{"formula": "WSi2", "sg": "C222, no. 21", "xc": "DFT (PBEsol)", "shear modulus [GPa]": 188, "Young's modulus [GPa]": 445, "observed": "WSi2 (I4/mmm): shear modulus = 204 GPa, Young's modulus = 468 GPa"}
{"formula": "SnPt2Zn2O8", "sg": "P43212, no. 96", "xc": "HSE06 hybrid DFT", "calculated band gap [eV]": 3.07}
{"formula": "BaCsSb", "sg": "P4/nmm, no. 129", "xc": "r2SCAN meta-GGA", "energy of formation [eV/atom]": -0.98}
{"formula": "Al2GaNi2", "sg": "P3m1, no. 156", "case": "spin-orbit: if heavy", "xc": "r2SCAN meta-GGA", "resistivity at 300 K of a square wire 8 nm wide in r2SCAN, with any correction for spin-orbit coupling [μΩ cm]": 19.2}
{"formula": "Zr3NiO", "sg": "Cmcm", "case": "spin-orbit: if heavy", "xc": "r2SCAN meta-GGA", "resistivity at 300 K of a square wire 8 nm wide in r2SCAN, with any correction for spin-orbit coupling [μΩ cm]": 60.6}
{"formula": "Fe3As", "sg": "Cmcm, no. 63", "xc": "r2SCAN meta-GGA", "density [g/cm³]": 7.74, "energy above competing phases [meV/atom]": 25, "cohesive energy [eV/atom]": 4.25, "states at Fermi level [per eV per atom]": 0.45}
{"formula": "Zn4B6O12Se", "sg": "I-43m, no. 217", "xc": "r2SCAN meta-GGA", "share of the heat-carrying phonons' scattering that is by four-phonon collisions at 300 K by the Boltzmann equation in r2SCAN [%]": 5.2}
{"formula": "RuCuO2", "sg": "P21/m, no. 11", "xc": "r²SCAN+U", "largest atomic moment [μB]": 0.64, "magnetisation [T]": 0.00, "lead of parallel spins over the best other order [meV per magnetic atom]": -1}
{"formula": "Ga8Fe17MnTa6", "sg": "I4mm, no. 107", "xc": "r2SCAN meta-GGA", "density [g/cm³]": 10.49, "energy above competing phases [meV/atom]": 73, "cohesive energy [eV/atom]": 4.90, "states at Fermi level [per eV per atom]": 0.37}
{"formula": "Cu5Te4", "sg": "P4mm, no. 99", "xc": "r2SCAN meta-GGA", "spin polarisation of the current, negative for the minority spin [%]": 0.00, "lowest plasma frequency of any direction [eV]": 2.40, "highest plasma frequency of any direction [eV]": 4.53, "resistivity times mean free path [10⁻¹⁶ Ω m²]": 17.9, "resistivity times mean free path, along the best axis [10⁻¹⁶ Ω m²]": 13.8, "resistivity times mean free path, along the worst axis [10⁻¹⁶ Ω m²]": 43.9}
{"formula": "SnTiF6(101) surface", "sg": "P1, no. 1", "xc": "r2SCAN meta-GGA", "surface energy [J/m2]": 0.24}
{"formula": "Bi2Li", "sg": "Pnnm, no. 58", "xc": "r2SCAN meta-GGA", "volume [Å³/atom]": 29.0}